zinc-blende ZnSe (F4̄3m, No. 216), point defect Te_Se, dopant-favourable growth limit, (Δμ_Te, Δμ_Se) = (0, -0.56) eV with respect to the elements by r2SCAN with HSE06 band edges (remark: not checked against measurements) → formation energy with Fermi level at valence band top (charge 0) 0.19 eV, formation energy with Fermi level in mid gap 0.19 eV
GaAl₃P₄ (P4̄3m, No. 215), point defect Ge_Al, chemically ordered alloy, growth conditions giving the lowest formation energy, Δμ(Ge) = 0 eV, Δμ(Al) = -1.45 eV with respect to elemental Ge and Al by r2SCAN with HSE06 band edges + a hydrogenic model with r2SCAN's band mass (remark: not checked against measurements) → formation energy with Fermi level at valence band top (charge 0) 0.99 eV
HfZrO4 (P-1), La on Zr's site, an ordered alloy, in the growth that favours it most, with chemical potentials relative to the elements of -8.08 eV for La and -9.04 eV for Zr by r2SCAN with HSE06 band edges (remark: not checked against measurements) → formation energy with Fermi level at valence band top (charge +1) 2.23 eV
MgZn₇Se₈ (F4̄3m, No. 216), point defect Mn_Mg, chemically ordered alloy, growth conditions giving the lowest formation energy, Δμ(Mn) = -1.87 eV, Δμ(Mg) = -2.8 eV with respect to elemental Mn and Mg by r2SCAN with HSE06 band edges (remark: a lower state may be missing; the defect may not keep this charge in a larger cell; not checked against measurements) → formation energy with Fermi level at valence band top (charge +3) 0.99 eV
stibnite Sb₂S₃, point defect Ag_Sb, 4c site, 6 S neighbors, mean distance 2.84 Å, chemical potentials giving the lowest formation energy: Δμ(Ag) = -0.23 eV, Δμ(Sb) = -0.76 eV (elemental references) by r2SCAN+rVV10 with HSE06 band edges (remark: a lower state may be missing; not checked against measurements) → formation energy with Fermi level at valence band top (charge +2) 0.31 eV, formation energy with Fermi level at valence band top (charge 0) 1.00 eV, formation energy with Fermi level at valence band top (charge -2) 2.04 eV, formation energy with Fermi level at valence band top (charge -4) 5.32 eV, formation energy with Fermi level in mid gap 0.21 eV
Ga₇AlAs₈ (F4̄3m, No. 216), point defect Pt_Ga, ordered alloy, Wyckoff position 4a, neighbors: 4 As, mean distance 2.46 Å, optimal growth conditions for incorporation on this site, element-referenced chemical potentials Pt: -1.24 eV, Ga: -0.64 eV by r2SCAN with HSE06 band edges (remark: not checked against measurements) → formation energy with Fermi level at valence band top (charge 0) 2.51 eV, formation energy with Fermi level at valence band top (charge -1) 3.33 eV, formation energy with Fermi level at valence band top (charge -2) 4.60 eV, formation energy with Fermi level in mid gap 2.51 eV
In₄AsP₃ (P4̄3m, No. 215), point defect Feᵢ, alloy with ordered site occupancies, growth conditions best suited to forming the defect, μ_Fe − μ_Fe(elemental) = -0.25 eV by r2SCAN+rVV10 with HSE06 band edges (remark: a lower state may be missing; not checked against measurements) → formation energy with Fermi level at valence band top (charge +3) 1.00 eV, formation energy with Fermi level at valence band top (charge +2) 0.97 eV, formation energy with Fermi level at valence band top (charge +1) 1.48 eV, formation energy with Fermi level in mid gap 2.05 eV
zinc-blende BN, point defect Li_B, dopant-favourable growth limit, (Δμ_Li, Δμ_B) = (-0.7, -1.6) eV with respect to the elements by r2SCAN with HSE06 band edges + a polaron self-interaction correction (remark: not checked against measurements) → formation energy with Fermi level at valence band top (charge -1) 7.08 eV
Zn4SeS3 (P-43m), Re on Zn's site, an ordered alloy, with chemical potentials relative to the elements of 0 eV for Re and 0 eV for Zn by r2SCAN with HSE06 band edges (remark: the defect may not keep this charge in a larger cell; an unsure finite-size correction; not checked against measurements) → formation energy with Fermi level at valence band top (charge +4) 2.61 eV
cubic Sc2O3 (Ia-3), Ag on Sc's site, on the 8a site with 6 O neighbours at a mean 2.12 Å, in the growth that favours it most, with chemical potentials relative to the elements of 0 eV for Ag and -8.01 eV for Sc by r2SCAN with HSE06 band edges (remark: not checked against measurements) → formation energy with Fermi level at valence band top (charge +2) 0.04 eV, formation energy with Fermi level at valence band top (charge +1) 0.94 eV, formation energy with Fermi level at valence band top (charge 0) 2.26 eV, formation energy with Fermi level at valence band top (charge -1) 4.37 eV, formation energy with Fermi level at valence band top (charge -2) 7.17 eV, formation energy with Fermi level in mid gap 1.48 eV
zinc-blende CdTe (F-43m), Sb on Cd's site, in the growth that favours it most, with chemical potentials relative to the elements of 0 eV for Sb and -0.81 eV for Cd by r2SCAN+rVV10 with HSE06 band edges (remark: the defect may not keep this charge in a larger cell; an unsure finite-size correction; not checked against measurements) → formation energy with Fermi level at valence band top (charge +3) 0.77 eV
alpha-As₂Se₃, point defect Liᵢ, dopant-favourable growth limit, μ_Li − μ_Li(elemental) = -2.1 eV by r2SCAN+rVV10 with HSE06 band edges (remark: a lower state may be missing; not checked against measurements) → formation energy with Fermi level at valence band top (charge +1) -0.58 eV, formation energy with Fermi level in mid gap 0.42 eV
BiSbTe3 (P2/m), W on Bi's site, an ordered alloy, in the growth that favours it most, with chemical potentials relative to the elements of 0 eV for W and -0.42 eV for Bi by r2SCAN+rVV10 with HSE06 band edges (remark: an unsure finite-size correction; not checked against measurements) → formation energy with Fermi level at valence band top (charge +3) 1.32 eV, formation energy with Fermi level at valence band top (charge +2) 1.44 eV, formation energy with Fermi level at valence band top (charge +1) 1.53 eV, formation energy with Fermi level at valence band top (charge 0) 1.50 eV, formation energy with Fermi level in mid gap 1.50 eV
ferroelectric LiTaO3 (R3c), interstitial Mo, in the growth that favours it most, with chemical potentials relative to the elements of 0 eV for Mo by r2SCAN with HSE06 band edges (remark: a lower state may be missing; not checked against measurements) → formation energy with Fermi level at valence band top (charge +1) -0.34 eV
GaAl₇N₈ (Cm, No. 8), point defect Ce_Al, ordered alloy, 4b site with 4 N nearest neighbors at an average distance of 1.89 Å, under the growth conditions most favorable for the defect, Δμ_Ce = -2.2 eV and Δμ_Al = -2.05 eV relative to the elemental phases by r2SCAN with HSE06 band edges (remark: not converged with the cell's size; not checked against measurements) → formation energy with Fermi level at valence band top (charge +1) 0.25 eV, formation energy with Fermi level at valence band top (charge 0) 3.21 eV, formation energy with Fermi level at valence band top (charge -1) 8.42 eV, formation energy with Fermi level in mid gap 2.87 eV
ZrSiO4 (I41/amd), Ca on Si's site, in the growth that favours it most, with chemical potentials relative to the elements of -5.95 eV for Ca and -7.11 eV for Si by r2SCAN with HSE06 band edges + a polaron self-interaction correction (remark: not converged with the cell's size; not checked against measurements) → formation energy with Fermi level at valence band top (charge -1) 8.35 eV
InAlP₂ (P4̄m2, No. 115), point defect Wᵢ, dopant-favourable growth limit, μ_W − μ_W(elemental) = -0.09 eV by r2SCAN with HSE06 band edges (remark: a lower state may be missing; an unsure finite-size correction; not checked against measurements) → formation energy with Fermi level at valence band top (charge +4) 2.67 eV, formation energy with Fermi level at valence band top (charge +3) 2.68 eV
Ge₄SeS₃ (P1̄, No. 2), point defect Moᵢ, ordered compound, μ_i set to the pure elements by HSE06 hybrid DFT (remark: a lower state may be missing; a hybrid suits this metal reservoir poorly; not checked against measurements) → formation energy with Fermi level at valence band top (charge -2) 4.76 eV, formation energy with Fermi level at valence band top (charge -4) 7.78 eV
ordered inverse spinel Zn₂SnO₄ (P4₁22, No. 91), point defect Ir_Sn, dopant-favourable growth limit, (Δμ_Ir, Δμ_Sn) = (0, -2.76) eV with respect to the elements by r2SCAN with HSE06 band edges (remark: not checked against measurements) → formation energy with Fermi level at valence band top (charge +2) -2.15 eV, formation energy with Fermi level at valence band top (charge +1) -1.23 eV, formation energy with Fermi level at valence band top (charge 0) 0.50 eV, formation energy with Fermi level at valence band top (charge -1) 3.41 eV, formation energy with Fermi level in mid gap 0.40 eV
Bi3SbTe6 (R-3m), interstitial Na, an ordered alloy, in the growth that favours it most, with chemical potentials relative to the elements of -1.78 eV for Na by r2SCAN+rVV10 with HSE06 band edges + a hydrogenic model with r2SCAN's band mass (remark: a lower state may be missing; not checked against measurements) → formation energy with Fermi level at valence band top (charge 0) 0.95 eV
HfO2 (Pca21), Re on Hf's site, with the pure elements as reservoirs by HSE06 hybrid DFT (remark: an unsure finite-size correction; a hybrid suits this metal reservoir poorly; not checked against measurements) → formation energy with Fermi level at valence band top (charge -5) 32.58 eV
Mg3CdTe4 (P-43m), interstitial P, an ordered alloy, in the growth that favours it most, with chemical potentials relative to the elements of -0.01 eV for P by r2SCAN+rVV10 with HSE06 band edges (remark: a lower state may be missing; the defect may not keep this charge in a larger cell; an unsure finite-size correction; not checked against measurements) → formation energy with Fermi level at valence band top (charge +4) 1.54 eV
bixbyite Y₂O₃, point defect Ru_Y, substitutional 8a site bonded to 6 O, mean bond length at the site 2.28 Å, chemical-potential limit that minimises the formation energy, μ_Ru − μ_Ru(elemental) = 0 eV, μ_Y − μ_Y(elemental) = -6.74 eV by r2SCAN with HSE06 band edges (remark: not converged with the cell's size; not checked against measurements) → formation energy with Fermi level at valence band top (charge +3) -3.79 eV
In3AlAs4 (P-43m), Au on Al's site, an ordered alloy, in the growth that favours it most, with chemical potentials relative to the elements of 0 eV for Au and -1.19 eV for Al by r2SCAN+rVV10 with HSE06 band edges (remark: a lower state may be missing; not checked against measurements) → formation energy with Fermi level at valence band top (charge 0) 1.60 eV, formation energy with Fermi level in mid gap 1.60 eV